First-principles data

The reaction W(CO)6 → W(CO)5* + CO (neutral ligand's displacement) on α-cristobalite SiO₂(101) with single silanols (one OH per surface Si) at 4.9 per nm² (1.63 nm² surface cell) was studied in transition-state theory on ωB97M-V//r²SCAN+rVV10 (remark: not checked against measurements), where its log₁₀ of the first-order rate constant for reaction from the adsorbed state, in s⁻¹, at 300 °C equals -0.7 and its log₁₀ of the first-order rate constant for reaction from the adsorbed state, in s⁻¹, at 400 °C equals 1.4.
Within transition-state theory on ωB97M-V//r²SCAN+rVV10, the reaction GeH3* → GeH* + H2(g) (elimination from an adsorbed fragment; the group's H leaves with one of its own H atoms) at the two atoms of one dimer (Ge-GeH3 and Ge-H) on H-terminated Si(001)-(2×1) except at the reaction site (2.36 nm² surface cell) (remark: not checked against measurements; a lower path may exist) is found to have a log10(k/s⁻¹) at 400 °C of -1.0, a log10(k/s⁻¹) at 600 °C of 2.3, a log10(k/s⁻¹) at 800 °C of 4.4 and a log10(k/s⁻¹) at 1000 °C of 5.8.
Within transition-state theory on ωB97M-V//r²SCAN+rVV10, the reaction AsH3(g) + H* → AsH2* + H2(g) (exchange with a surface group; the two bonds swap partners) at a surface Si atom that is rebonded to a step on H-covered Si(001)-2×1 with rebonded SB steps (4.73 nm² cell) (remark: not checked against measurements; a lower path may exist) is found to have a log₁₀ of the first-order rate constant for reaction from the adsorbed state, in s⁻¹, at 800 °C of 0.2.
Within transition-state theory on r²SCAN+rVV10, the reaction O-H* + O-SiCl3* → (O)2SiCl2* + HCl (later ligand exchange; following O-H* + SiCl4 → O-SiCl3* + HCl; the grafted Si is bonded to one O of the surface) on hydroxylated α-Al2O3(0001), with 15.3 bridging OH per nm² (1.37 nm² cell) (remark: this method missed its lab check on barriers; the products lie above the transition state) is found to have a log10(k/s⁻¹) at 100 °C of 4.8, a log10(k/s⁻¹) at 200 °C of 6.2, a log10(k/s⁻¹) at 300 °C of 7.2 and a log10(k/s⁻¹) at 400 °C of 7.9.
Within transition-state theory on ωB97M-V//r²SCAN+rVV10 with a CCSD(T) cluster correction, the reaction N-BCl2* + N2H4 → N-BCl(NHNH2)* + HCl (co-reactant's ligand exchange; following N-H* + BCl3 → N-BCl2* + HCl; the grafted B is bonded to one NH of the surface) on β-Si₃N₄(0001) substrate with reactive-site densities of 6.0 NH₂/nm² and 6.0 NH/nm² (1.50 nm² surface cell) (remark: r2SCAN+rVV10 missed its lab check on barriers; the products lie above the transition state) is found to have a log₁₀ of the first-order rate constant for reaction from the adsorbed state, in s⁻¹, at 400 °C of 8.2.
The reaction CH3* + H* → CH4(g) (recombinative desorption) at two bonded surface atoms (Ga-CH3 and N-H) on otherwise uncovered (101̄0) GaN at a lateral lattice strain of −3.0% (1.24 nm² surface cell) was studied in transition-state theory on rev-vdW-DF2//r²SCAN+rVV10 (remark: r2SCAN+rVV10 missed its lab check on barriers), where its log10(k/s⁻¹) at 700 °C equals 1.4, its log10(k/s⁻¹) at 900 °C equals 3.4 and its log10(k/s⁻¹) at 1100 °C equals 4.8.
The ligand transfer F* + TiCl4 → Cl* + TiFCl3, which hands Cl to the added Hf atom (originally bonded to 6 F) on HfF₄(100) carrying one additional HfF₄ formula unit (1.52 nm² surface cell) was studied in transition-state theory on HSE06-D3(BJ)//r²SCAN+rVV10 (remark: r2SCAN+rVV10 missed its lab check on barriers; a higher saddle may lie on the way; the products lie above the transition state), where its log10 of the first-order rate constant in s⁻¹ for reaction of the adsorbed reactant at 150 °C equals 11.7, its log10 of the first-order rate constant in s⁻¹ for reaction of the adsorbed reactant at 250 °C equals 11.9 and its log10 of the first-order rate constant in s⁻¹ for reaction of the adsorbed reactant at 350 °C equals 12.0.
The reaction SiH2* → SiH* + H* (decomposition of an adsorbed fragment; the group's H moves to a surface Ge atom that is two bonds from its site) bridging the two atoms of one dimer (Ge and Sn) on clean Ge(001)-(2×1) apart from the reaction site (2.56 nm² surface cell) was studied in transition-state theory on HSE06-D3(BJ)//r²SCAN+rVV10 (remark: r2SCAN+rVV10 missed its lab check on barriers; the surface rearranged as it relaxed), where its log10 of the rate coefficient in s⁻¹ for crossing the barrier from the path's starting point at 300 °C equals 2.2, its log10 of the rate coefficient in s⁻¹ for crossing the barrier from the path's starting point at 400 °C equals 3.8 and its log10 of the rate coefficient in s⁻¹ for crossing the barrier from the path's starting point at 500 °C equals 5.0.